formula, symmetry, system, method, remark, result
(10-10) ScAuIn surface, P63/mmc, 8.3 Å film, SOGGA, doubtful: it includes the strain energy of another functional's geometry, surface energy 1.5 J/m²
(100) Au4GaSnSb2 surface, I4/mmm, 11.2 Å film, PET-MAD-S 1.6 (machine-learned potential), -, surface energy 0.3 J/m²
CdSnPAs, I212121, "Ge-on-As substitution (Ge(As)), 1 in 10", DFT (r2SCAN), -, substitution energy 1.3 eV
Zr2SSe3, Pmn21, -, DFT (LDA), doubtful: it includes the strain energy of another functional's geometry, formation energy -1.4 eV per atom
Al2Se3, -, "(110) slab, about 7 Å thick, with Te for the outermost Se", DFT (LDA), -, calculated smallest direct gap 1.742 eV
ordered W3Se1.5S0.5, Amm2, -, rVV10, -, formation energy 0.1 eV per atom
CuMn2Se4, I41/amd, "Pt-on-Mn substitution (Pt(Mn)), 1 in 8", DFT (PBEsol), -, density of states within about 0.4 eV of the Fermi level 0.597 states/eV per atom; spin polarisation near the Fermi level -36.47 %; net spin moment of the cell 17.33 μB; largest spin moment on one atom 2.564 μB
Hf2NbC3, P-3m1, -, rev-vdW-DF2, -, density of states within about 0.4 eV of the Fermi level 0.251 states/eV per atom